{"compound": "oxygen vacancy in low-density amorphous InGaZnO4 (4.75 g/cm³)", "system": "Fermi level at the conduction band minimum, against ½O2", "method": "r2SCAN", "remark": "a learned potential made the glass; not checked against measurements", "inter-sample standard deviation of the defect formation energy at its most stable site, charge +2 [eV]": 0.15, "inter-sample standard deviation of the defect formation energy at its most stable site, charge 0 [eV]": 0.10}